Compound, Case, Method, Remark, Transition level above valence band of amorphous Hf0.5Zr0.5O2 (-1/-2) [eV]
extra O atom at an interstitial site near the amorphous Hf0.5Zr0.5O2/amorphous SiO2 interface, "amorphous Hf0.5Zr0.5O2 layer, 5.8 Å away from interface 2, bonded to 2 oxygen when the charge is +2, and to 1 hafnium and 2 zirconium when it is -2", DFT (r2SCAN), one site in one model; a metastable level in HSE06; the glass itself may hold the carrier; the defect moves or rebonds away from this site; not converged with the cell's size; its depth differs with its charge; the same calculation in HSE06 missed its lab check, 0.59